Simulation summary

Al2O3 on (0001)-oriented Al0.25Ga0.75N, Ga dangling bond (backed by three N) with added OH (charge 0; 0.3 Å into the amorphous Al2O3 from the interface at the Ga face (0001) of Al0.25Ga0.75N; nearest its centre are O at 0.6 Å, H at 1.1 Å and Ga at 1.4 Å) in a stack / PBEsol on HSE06 geometries (remark: atoms' shifts narrowly missed their lab check; one small model of the interface; the glass has partly ordered) / defect-induced initial-state N 1s CLS of a single atom at 4.3 Å from the centre of the defect 0.12 eV